Calculated properties

| Crystal | System | Functional | Te 5p character of the excess-electron orbital in the fragmented anion [%] | Root-mean-square radius of the orbital occupied by the excess electron in the dissociated anion [angstrom] |
|---|---|---|---|---|
| gaseous TeH(NiPr2) | name: (diisopropylamido)hydridotellurium | ωB97M-V//ωB97X-D3(BJ) | 96 | 1.8 |